Computed values

Q: What does r²SCAN ΔSCF on r²SCAN+rVV10 geometries give for a surface Ge atom (bonded to 3 Ge, and to Se of the adsorbate; 0.4 Å below the adsorbate-free surface's top heavy atom) beside reacted H2Se (split into HSe (on Ge) and H (on Ge)) on bare Ge(100), with buckled dimers (p(2×2)) (coverage 0.78 per nm²) (remark: its lab check passed, but had no case like this; a 3p hole stands in for the 3d one; other products may be lower)?
A: The Ge 3d5/2 binding energy (referenced to the vacuum level of the adsorbate-free surface, calibrated to one measured line) is 33.76 eV, the Ge 3d5/2 relative binding energy (substrate line set to zero) is -0.03 eV, the Ge 3d5/2 BE shift from the substrate line (initial-state part only) is -0.17 eV and the Ge 3d5/2 core-level shift from the substrate line (final-state part only) is 0.14 eV.